{"compound": "CaO", "space_group": "P63/mmc", "system": "wavelength: 193, thickness: 2000, diameter: 50, bias: 3, gap: HSE06, bands: semilocal", "method": "HSE06, without spin-orbit coupling", "theoretical energy gap of the photodiode's absorbing layer [eV]": 4.57}
{"compound": "barium tantalum oxide BaTaO₃", "space_group": "Pm-3m, no. 221", "system": "(111) surface plane", "method": "r²SCAN", "surface energy [J m-2]": 1.47}
{"compound": "Al₂SiSe", "space_group": "I-42d, no. 122", "method": "r²SCAN", "magnetic moment per atom [Bohr magnetons per atom]": 0.00}
{"compound": "holmium scandium sulfide HoScS₃", "space_group": "Pnma, no. 62", "system": "(121) surface plane", "method": "r²SCAN", "remark": "4f levels left out", "ionization energy [eV]": 6.18}
{"compound": "cesium rubidium lead silicide Cs₃RbPb₂Si₂", "space_group": "I-4c2, no. 120", "method": "r²SCAN", "mean atomic volume [Å3/atom]": 42.7}
{"compound": "thallium indium telluride TlIn₃Te₃", "space_group": "Pnnm, no. 58", "system": "temperature: 300", "method": "r²SCAN+rVV10", "κph ∥ c (300 K, BTE, r2SCAN) [W/mK]": 0.91}
{"compound": "molybdenum iridium boride Mo₂IrB₃", "space_group": "Cmcm, no. 63", "system": "gap: HSE06, wavelength: 248, period: 100, width: 30, height: 150", "method": "r²SCAN+rVV10, with independent particles", "Re(ñ) of the film at 248 nm": 3.01, "film extinction coefficient at 248 nm": 2.35}
{"compound": "manganese nickel aluminum boride Mn₂NiAl₂B₂", "space_group": "P2/m, no. 10", "system": "double counting: fixed, bands: r2scan, kelvin: 600", "method": "r²SCAN+DMFT at 600 K with a fixed double counting", "remark": "with mostly assumed scattering", "κe(600 K) from paramagnetic DMFT [W/mK]": 7.9}
{"compound": "lithium thallium chromium fluoride LiTl₂CrF₆", "space_group": "Fm-3m, no. 225", "method": "HSE06", "theoretical Eg^dir [eV]": 4.49}
{"compound": "Au₆Pt₃Co₇Mg₃Ag₇O₂₆", "space_group": "R3, no. 146", "method": "r²SCAN+U", "mean atomic volume [Å3/atom]": 11.7}
{"compound": "beryllium hafnium selenide BeHfSe₂", "space_group": "P6₃mc, no. 186", "method": "r²SCAN+rVV10", "K0 [GPa]": 103}
{"compound": "Nd2BeO3", "space_group": "Immm", "method": "PBEsol", "mean atomic volume [Å3/atom]": 12.7}